Computed values

According to r2SCAN, Tl2BaO2 (R-3m, #166) has a density of 7.65 g/cm^3, an energy relative to competing phases of 32 meV per atom and a cohesive energy of the solid of 3.88 eV/atom.
At the r2SCAN level, MoC (F-43m) shows a mean atomic volume of 12.8 Å³/atom.
At the r²SCAN+rVV10 level, TaSe (R-3m, #166) shows an E_f of -0.69 eV/atom.
At the DFT (HSE06) level, MgFe2Cr3O8 (R3m, #160) shows an E_g (HSE06 starting point for G₀W₀) of 2.08 eV.
At the r2SCAN level, Ni2Pd3 (C2/c) shows a density of 10.78 g/cm^3, an energy relative to competing phases of 47 meV per atom, a cohesive energy of the solid of 4.29 eV/atom and a density of states at the Fermi energy of 0.87 per eV per atom.
According to r²SCAN+U, MnP4O11 (P21/c, #14) has a modulus of rigidity (G) of 26 GPa and an E of 64 GPa.
At the r²SCAN+U level, Gd2Mo2O7 (I41/a, #88) shows a computed bandgap of 0.81 eV.
At the DD-RSH-CAM with spin-orbit coupling level, AgAl3As2Te2 (P-4m2) shows a computed bandgap of 1.70 eV.
At the PBEsol+DMFT at 600 K with a fixed double counting, paramagnetic level, V3W3Si2 (R32, #155) shows a DMFT-calculated electronic gap of the paramagnet of 0.0 eV, a ratio of the DMFT effective mass to the band mass of 1.13, a DMFT Sommerfeld coefficient per mole of formula units of 8.5 mJ/(mol K²), an instantaneous local moment (DFT+DMFT) of 1.806 Bohr magnetons and a long-time local moment from DMFT of 0.11 Bohr magnetons.
At the r²SCAN+rVV10 level, AcAgBi2 (1 0 2) (P4/nmm, #129) shows a work function Φ of 3.72 eV.
According to r2SCAN, Chevrel-phase BaMo6S8 has a bulk elastic modulus of 62 GPa.
According to r2SCAN, K2SrCd2O4 (C2/m, #12) has a bulk elastic modulus of 50 GPa.
At the r2SCAN level, RaPd2P4 (I4/mmm, #139) shows an E_f of -0.72 eV/atom.
According to r2SCAN, NaAlMo2O8 (C2/c, #15) has an E_f of -2.40 eV/atom.
At the r2SCAN level, MnIr2 (Cmcm, #63) shows a mean atomic volume of 13.8 Å³/atom.
At the r2SCAN level, NiHg4 (Im-3m, #229) shows an E_f of -0.01 eV/atom. As measured, it has a formation enthalpy of -0.0208 eV/atom.
According to r2SCAN, Ho2Ir2Be (C2/c, #15) has an E_f of -0.85 eV/atom.
At the r2SCAN level, SrAuGa (1 1 2) (Imm2, #44) shows a surface energy of 0.82 J/m^2.
At the r2SCAN level, TiMoN2 (P63/mmc, #194) (remark: the crystal is unstable) shows a negative of the reaction energy for O2 uptake of 11.23 eV per molecule.
At the r2SCAN level, TiTaRu2 (Fm-3m) shows an E_f of -0.61 eV/atom.
At the r²SCAN+U level, ZnV3O7 (Pnma, #62) shows a largest site-resolved magnetic moment of 0.73 Bohr magnetons, a saturation magnetisation μ_0M_s of 0.26 T and a FM stabilisation energy against the most favourable competing order of 1 meV per magnetic atom.
At the diffusion Monte Carlo on cohesion (with LDA's fixed nodes, against r²SCAN) level, CaAl2S4 (Fddd, #70) shows a DMC correction to E_coh of -0.05 eV/atom.
At the AFQMC on cohesion (with the RPA's size correction) level, PbSiO4 (I-4, #82) shows an AFQMC atomization energy per atom of 5.006 eV/atom and a relative correlation contribution to the cohesive energy of 42 %.
According to r2SCAN, Na2Bi4O7 (1 1 0) (C2/c, #15) has a surface energy of 0.24 J/m^2.
According to RPBE, B2 TiOs (1 1 0) (Pm-3m, #221) (remark: on (110), nearest to Ti) has an O2 dissociation TS energy (RPBE) of -0.02 eV.
At the r2SCAN level, Ti2Co3Sn2 (0001) (R3m, #160) shows a surface energy of 1.67 J/m^2.
At the r2SCAN level, FeCoGe2 (P21) shows a mean atomic volume of 12.5 Å³/atom.
According to HSE06, CsTa(PO4)2 (P-3, #147) has a computed E_g^dir of 5.44 eV.
According to r2SCAN, monoclinic NiCo2Se4 has a density of 7.00 g/cm^3, an energy relative to competing phases of 53 meV per atom, a cohesive energy of the solid of 3.77 eV/atom and a density of states at the Fermi energy of 0.33 per eV per atom.
At the r²SCAN+rVV10 level, Hg2CdTeS2 (Cmc21, #36) shows an E_f of -0.33 eV/atom.
At the PBEsol+DMFT at 600 K, paramagnetic level, Sr5FeMo4O15 (C2/m, #12) shows a largest equal-time local moment ⟨m_z²⟩^(1/2) from dynamical mean-field theory (DMFT) of 4.74 Bohr magnetons, a largest screened local moment along one axis from paramagnetic DMFT of 4.71 Bohr magnetons and a DMFT-calculated electronic gap of the paramagnet of 0.0 eV.
According to r2SCAN, Sc3Ni8Ag (0001) (R3m, #160) has a surface energy of 1.81 J/m^2.